{"compound": "FeZn3", "space_group": "P63/mmc", "method": "DFT (r2SCAN)", "net magnetic moment [μB/atom]": 0.27}